Simulation summary

## Sr$_2$Pd$_3$InGe$_4$ (P$\bar{4}$m2)
HSE06 results
density of electronic states g(E) within roughly 0.4 eV on either side of the Fermi level: 0.351 states/eV per atom

## W$_2$B (I4/mcm), Y$_{\mathrm{W}}$, 1 in every 16 substituted
r²SCAN+SOC results
density of electronic states g(E) within roughly 0.4 eV on either side of the Fermi level: 0.454 states/eV per atom

## TaPd (P4/nmm), Mg$_{\mathrm{Pd}}$, 1 in every 16 substituted
r²SCAN results
density of electronic states g(E) within roughly 0.4 eV on either side of the Fermi level: 0.648 states/eV per atom

## Ni$_4$Ag$_3$In$_3$ (P$\bar{3}$m1), Ga$_{\mathrm{In}}$ (11-fold site), 1 in every 9 substituted
r²SCAN+SOC results
density of electronic states g(E) within roughly 0.4 eV on either side of the Fermi level: 0.549 states/eV per atom

## Ta$_2$WMo (F$\bar{4}$3m)
AM05 results
density of electronic states g(E) within roughly 0.4 eV on either side of the Fermi level: 0.738 states/eV per atom

## Co$_{26}$Pb (Fm$\bar{3}$m)
PBEsol results
density of electronic states g(E) within roughly 0.4 eV on either side of the Fermi level: 1.088 states/eV per atom
electron spin polarization in an energy window around E$_F$: -59.65 %
largest single-site spin moment (m$_{max}$): 1.704 μ_B

## PdSe (R3m)
mBEEF results
density of electronic states g(E) within roughly 0.4 eV on either side of the Fermi level: 0.458 states/eV per atom

## IrNiGe$_2$Si$_2$ (R$\bar{3}$m), V$_{\mathrm{Ni}}$[0], simulation box of 24 atoms
LDA results
density of electronic states g(E) within roughly 0.4 eV on either side of the Fermi level: 0.313 states/eV per atom

## La6Pd12PtZn4 (Amm2), close pair
HISS results
density of electronic states g(E) within roughly 0.4 eV on either side of the Fermi level: 0.314 states/eV per atom

## Ta (Pm-3n)
revTPSS results
remark: doubtful: the average over energy may be far from the value at the Fermi level itself, and can even change the other way
density of electronic states g(E) within roughly 0.4 eV on either side of the Fermi level: 1.053 states/eV per atom

## Ba$_6$IrPtAu$_2$ (R3), V$_{\mathrm{Ba}}$[0] (site 1 of 2), simulation box of 30 atoms
HSE06 results
density of electronic states g(E) within roughly 0.4 eV on either side of the Fermi level: 0.549 states/eV per atom

## NbCuAl (I4mm)
r²SCAN+SOC results
density of electronic states g(E) within roughly 0.4 eV on either side of the Fermi level: 0.380 states/eV per atom

## Y$_3$Au$_2$Ag$_3$ (P31m)
mBEEF results
density of electronic states g(E) within roughly 0.4 eV on either side of the Fermi level: 0.594 states/eV per atom

## Mg3Au12In (P4/mmm), Cd substituting for Au (site 4 of 5), 1 in 24
optB88-vdW results
density of electronic states g(E) within roughly 0.4 eV on either side of the Fermi level: 0.317 states/eV per atom

## LaPo (Fm$\bar{3}$m), V$_{\mathrm{Po}}$[0], simulation box of 32 atoms
PBEsol results
density of electronic states g(E) within roughly 0.4 eV on either side of the Fermi level: 0.807 states/eV per atom

## ZrMoSi (Pnma), W$_{\mathrm{Mo}}$, doped with 12.5% tungsten
PBEsol results
density of electronic states g(E) within roughly 0.4 eV on either side of the Fermi level: 0.461 states/eV per atom

## Co3NiSi8 (P4/mmm), As substituting for Si (next to 2 Co and 2 Ni), 1 in 32
PBEsol results
density of electronic states g(E) within roughly 0.4 eV on either side of the Fermi level: 0.270 states/eV per atom

## NbB$_2$ (P6$_3$/mmc)
PBEsol results
density of electronic states g(E) within roughly 0.4 eV on either side of the Fermi level: 0.125 states/eV per atom

## TaSnPtS$_6$ (P1), vanadium-on-tantalum substitution, 1 in every 4 substituted
HSE06 results
remark: doubtful: the cells may differ in a second way, such as a distortion that only some of them made, so their differences needn't come from the stated change
density of electronic states g(E) within roughly 0.4 eV on either side of the Fermi level: 0.069 states/eV per atom

## Au5Ag5Al2 (C2/m)
HSE06 results
density of electronic states g(E) within roughly 0.4 eV on either side of the Fermi level: 0.251 states/eV per atom

## PbGeO3 (Pm-3m)
PBEsol results
density of electronic states g(E) within roughly 0.4 eV on either side of the Fermi level: 0.151 states/eV per atom
G$_{Hill}$: 112.9 GPa
E$_{Hill}$: 280.2 GPa
single-crystal elastic constant C11: 285.4 GPa
single-crystal elastic constant C12: 127.1 GPa
single-crystal elastic constant C44: 143.3 GPa

## ZrWMo$_2$S$_8$ (P$\bar{6}$m2), V$_{\mathrm{S}}$[0] (site 4 of 4), simulation box of 36 atoms
rVV10 results
density of electronic states g(E) within roughly 0.4 eV on either side of the Fermi level: 0.222 states/eV per atom

## purple plague (AuAl2) (Fm-3m), Ru substituting for Au, 1 in 8
r²SCAN results
density of electronic states g(E) within roughly 0.4 eV on either side of the Fermi level: 0.343 states/eV per atom

## Hf$_4$VS$_9$Te (P3m1)
rVV10 results
density of electronic states g(E) within roughly 0.4 eV on either side of the Fermi level: 0.264 states/eV per atom
electron spin polarization in an energy window around E$_F$: 48.78 %
largest single-site spin moment (m$_{max}$): 1.238 μ_B